Simulation summary

Compound & Space group & Method & Undoped Seebeck coefficient with scattering by density of states (600 K) [μV/K] & Undoped Seebeck coefficient with scattering by density of states (900 K) [μV/K] \\
\hline
BaCaMgSbP & Cmc2$_1$ & HSE06+SOC & -760 & -530 \\